single HF molecule + free-standing monolayer h-BN with an 16-atom, four-ring pyrene-shaped pore and 10 rim atoms each terminated by one H, the relaxed defect's two sides differ, and one is called the upper, at the transition state for passing through
functional: r²SCAN+rVV10
maximum guest harmonic frequency in the rigid-sheet approximation: 4000 1/cm
guest harmonic frequency ω (mode 2 in descending order, sheet held rigid): 307 1/cm
3rd highest guest harmonic frequency in the rigid-membrane approximation: 162 1/cm

single Cl atom with free-standing graphene containing a 21.8° tilt boundary of 5- and 7-membered rings, at the transition state for passing through
functional: r²SCAN+rVV10
remark: bonds of the sheet break open
maximum guest harmonic frequency in the rigid-sheet approximation: 754 1/cm
guest harmonic frequency ω (mode 2 in descending order, sheet held rigid): 524 1/cm
3rd highest normal-mode wavenumber of the guest with the substrate frozen, imaginary modes negative: -247 1/cm